Simulation summary

compound & symmetry & functional & result \\
\hline
Ba2SiSe4 & #14 & r²SCAN+rVV10 & mean Bader basin volume V_Bader of Ba 28.0 Å³; mean Bader basin volume V_Bader of Si 8.3 Å³; mean Bader basin volume V_Bader of Se 36.7 Å³ \\
MgTi5 & #8 & DFT (r2SCAN) & mean Bader basin volume V_Bader of Mg 6.8 Å³; mean Bader basin volume V_Bader of Ti 20.3 Å³ \\
RbCuMnSe2 & #119 & DFT (r2SCAN) & mean Bader basin volume V_Bader of Rb 27.4 Å³; mean Bader basin volume V_Bader of Cu 14.9 Å³; mean Bader basin volume V_Bader of Mn 13.4 Å³; mean Bader basin volume V_Bader of Se 32.2 Å³ \\
HfTi12Sn3 & #47 & DFT (r2SCAN) & mean Bader basin volume V_Bader of Hf 24.8 Å³; mean Bader basin volume V_Bader of Ti 15.1 Å³; mean Bader basin volume V_Bader of Sn 29.0 Å³ \\
Hf4AlGeN2 & #187 & DFT (r2SCAN) & mean Bader basin volume V_Bader of Hf 13.9 Å³; mean Bader basin volume V_Bader of Al 22.0 Å³; mean Bader basin volume V_Bader of Ge 21.8 Å³; mean Bader basin volume V_Bader of N 11.8 Å³ \\
LaPtAl2Si & #107 & DFT (r2SCAN) & mean Bader basin volume V_Bader of La 21.4 Å³; mean Bader basin volume V_Bader of Pt 34.1 Å³; mean Bader basin volume V_Bader of Al 8.6 Å³; mean Bader basin volume V_Bader of Si 24.9 Å³ \\
Y5Bi4Te & #87 & r²SCAN+rVV10 & mean Bader basin volume V_Bader of Y 17.4 Å³; mean Bader basin volume V_Bader of Bi 44.5 Å³; mean Bader basin volume V_Bader of Te 42.3 Å³ \\
NiBi2 & Pnma & r²SCAN+rVV10 & mean Bader basin volume V_Bader of Ni 13.7 Å³; mean Bader basin volume V_Bader of Bi 28.2 Å³ \\
C10H10N2O8S2Zn & #2 & r²SCAN+rVV10 & mean Bader basin volume V_Bader of N 12.8 Å³; mean Bader basin volume V_Bader of H 4.6 Å³; mean Bader basin volume V_Bader of Zn 10.7 Å³; mean Bader basin volume V_Bader of C 10.2 Å³; mean Bader basin volume V_Bader of O 16.4 Å³; mean Bader basin volume V_Bader of S 3.6 Å³ \\
Ca4NiSn8 & #25 & DFT (r2SCAN) & mean Bader basin volume V_Bader of Ca 14.9 Å³; mean Bader basin volume V_Bader of Ni 17.5 Å³; mean Bader basin volume V_Bader of Sn 32.9 Å³ \\
Y5ZrZn6 & #65 & DFT (r2SCAN) & mean Bader basin volume V_Bader of Y 17.3 Å³; mean Bader basin volume V_Bader of Zr 19.3 Å³; mean Bader basin volume V_Bader of Zn 26.0 Å³ \\
Ti3Rh2Au3 & #189 & DFT (r2SCAN) & mean Bader basin volume V_Bader of Ti 9.7 Å³; mean Bader basin volume V_Bader of Rh 18.5 Å³; mean Bader basin volume V_Bader of Au 20.9 Å³ \\